First-principles data

compound	system	functional	remark	result
a regular Al-O bond near the interface of Al2O3 on GaN(0001)	1.6 Å into the amorphous Al2O3 from interface 1, the Ga face, (0001), of GaN against Al2O3, total charge 0, reaction: among the atoms of Al-O + H2, a step that breaks Ga-O, O-Al and H-H and forms Ga-H and O-H	HISS	one path at one site in one model; a more direct path may be much lower; not checked against measurements	energy of the transition state relative to the neutral site alone and H2 in the gas 1.77 eV
non-defect Hf-O bond near the interface of a-InGa3Zn2O8 covered by a-HfO2	3.0 Å into the amorphous HfO2 from interface 1, total charge 0, reaction: Hf-O + H2 → Hf-H + H-O	RPBE	one path at one site in one model; not checked against measurements	energy of the transition state relative to the neutral site alone and H2 in the gas 2.14 eV
oxygen vacancy (V_O) close to the interface between amorphous Al2O3 and amorphous InGaZn4O7	1.4 Å into the amorphous InGaZn4O7 from interface 2, total charge 0, reaction: the O vacancy + H2 → 2 H on its cations	HISS	one path at one site in one model; not checked against measurements	energy of the transition state relative to the neutral site alone and H2 in the gas 1.41 eV; energy of the final state relative to the neutral site alone and H2 in the gas -0.08 eV
oxygen vacancy (V_O) close to the interface between amorphous HfO2 and amorphous InGaZnO4	1.5 Å into the amorphous HfO2 from interface 2, total charge 0, reaction: the O vacancy + H2 → 2 H on its cations	r²SCAN	one path at one site in one model; not checked against measurements	energy of the transition state relative to the neutral site alone and H2 in the gas 1.17 eV; energy of the final state relative to the neutral site alone and H2 in the gas 0.14 eV
O vacancy in the near-interface region of SiO2 on strained Si0.75Ge0.25(001) (matched to Si)	0.9 Å into the Si0.75Ge0.25 from interface 1, total charge 0, reaction: Si-Si + H2 → Si-H + H-Si	r2SCAN+rVV10	one path at one site in one model; not checked against measurements	energy of the transition state relative to the neutral site alone and H2 in the gas 1.51 eV; energy of the final state relative to the neutral site alone and H2 in the gas -0.51 eV
near-interface oxygen vacancy in a-SiO2/a-InGaZnO4, structural model 2	1.3 Å into the amorphous InGaZnO4 from interface 2, total charge 0, reaction: the O vacancy + H2 → 2 H on its cations	HSE	one path at one site in one model; an end point may not be fully relaxed; more than one step, with one saddle converged; not checked against measurements	energy of the transition state relative to the neutral site alone and H2 in the gas 1.77 eV
near-interfacial oxygen vacancy in the SiO2/Si(001) system	0.0 Å into the Si from interface 1, total charge 0, reaction: Si-Si + H2 → Si-H + H-Si	HISS	one path at one site in one model; not checked against measurements	energy of the transition state relative to the neutral site alone and H2 in the gas 2.53 eV
non-defect Hf-O bond near the interface of a-InGaZn4O7 covered by a-HfO2	0.9 Å into the amorphous HfO2 from interface 1, total charge 0, reaction: Hf-O + H2 → Hf-H + H-O	r2SCAN+rVV10	one path at one site in one model; not checked against measurements	energy of the transition state relative to the neutral site alone and H2 in the gas 1.16 eV; energy of the final state relative to the neutral site alone and H2 in the gas 0.34 eV
non-defect Al-O bond near the interface of a-InGaZnO4 covered by a-Al2O3	0.8 Å into the amorphous Al2O3 from interface 2, total charge 0, reaction: Al-O + H2 → Al-H + H-O	r²SCAN	one path at one site in one model; a doubtful saddle; no saddle lies above both ends; not checked against measurements	energy of the transition state relative to the neutral site alone and H2 in the gas 1.25 eV
regular Ga-O bond near the interface of amorphous Al2O3 on β-Ga2O3(-201)	1.8 Å into the β-Ga2O3 from interface 1, total charge 0, reaction: Ga-O + H2 → Ga-H + H-O	r²SCAN	one path at one site in one model; an end point may not be fully relaxed; not checked against measurements	energy of the transition state relative to the neutral site alone and H2 in the gas 3.32 eV
V_O near the m-HfO2(001)/a-SiO2 interface	6.0 Å into the amorphous SiO2 from interface 1, total charge 0, reaction: Si-Si + H2 → Si-H + H-Si	HISS	one path at one site in one model; an end point may not be fully relaxed; not checked against measurements	energy of the transition state relative to the neutral site alone and H2 in the gas 2.76 eV; energy of the final state relative to the neutral site alone and H2 in the gas 0.03 eV
oxygen vacancy (V_O) close to the interface between amorphous Al2O3 and amorphous InGa3Zn2O8	1.7 Å into the amorphous InGa3Zn2O8 from interface 2, total charge 0, reaction: the O vacancy + H2 → 2 H on its cations	r2SCAN+rVV10	one path at one site in one model; more than one step, with one saddle converged; not checked against measurements	energy of the transition state relative to the neutral site alone and H2 in the gas 1.46 eV
regular Hf-O bond near the interface of HfO2 on Si(001)	1.7 Å into the amorphous HfO2 from interface 1, the upper (001) face of Si against HfO2, total charge 0, reaction: among the atoms of Hf-O + H2, a step that breaks Si-O and H-H and forms Si-H, O-Hf and O-H	RPBE	one path at one site in one model; a more direct path may be much lower; an end point may not be fully relaxed; more than one step, with one saddle converged; not checked against measurements	energy of the transition state relative to the neutral site alone and H2 in the gas 2.86 eV
a regular Si-O bond near the interface of SiO2 on Si0.5Ge0.5(001) strained to Si	0.6 Å into the Si0.5Ge0.5 from interface 1, total charge 0, reaction: Si-O + H2 → Si-H + H-O	HSE	one path at one site in one model; not checked against measurements	energy of the transition state relative to the neutral site alone and H2 in the gas 2.56 eV; energy of the final state relative to the neutral site alone and H2 in the gas 1.81 eV
a regular Al-O bond near the interface of amorphous Al2O3 on amorphous In3GaZn2O8	0.0 Å into the amorphous Al2O3 from interface 1, total charge 0, reaction: among the atoms of Al-O + H2, a step that breaks In-O, In-O, Zn-O, O-Al, O-Al, Al-O and H-H and forms Ga-H, Ga-O, In-H, Zn-O, Zn-O, O-Al, O-H and Al-O	HSE	one path at one site in one model; a more direct path may be much lower; may include a change elsewhere in the stack; more than one step, with one saddle converged; not checked against measurements	energy of the transition state relative to the neutral site alone and H2 in the gas 3.22 eV
an O vacancy near the interface of amorphous Al2O3 on bixbyite In2O3(001)	4.7 Å into the bixbyite In2O3 from interface 1, total charge 0, reaction: the O vacancy + H2 → 2 H on its cations	r2SCAN+rVV10	one path at one site in one model; an end point may not be fully relaxed; not checked against measurements	energy of the transition state relative to the neutral site alone and H2 in the gas 1.65 eV; energy of the final state relative to the neutral site alone and H2 in the gas 0.33 eV
V_S near the interface of amorphous SiO2 deposited on monolayer MoS2	1.5 Å into the monolayer MoS2 from interface 1, total charge 0, reaction: the S vacancy + H2 → 2 H on its cations	HSE06+D3(BJ)	one path at one site in one model; a higher saddle may be missing; a lower spin state wasn't relaxed; not checked against measurements	energy of the transition state relative to the neutral site alone and H2 in the gas 0.50 eV
regular Si-Si bond near the interface of SiO2 on relaxed Si0.25Ge0.75(001)	0.7 Å into the Si0.25Ge0.75 from interface 2, total charge 0, reaction: Si-Si + H2 → Si-H + H-Si	HISS	one path at one site in one model; a route with other bond changes is lower; not checked against measurements	energy of the transition state relative to the neutral site alone and H2 in the gas 3.24 eV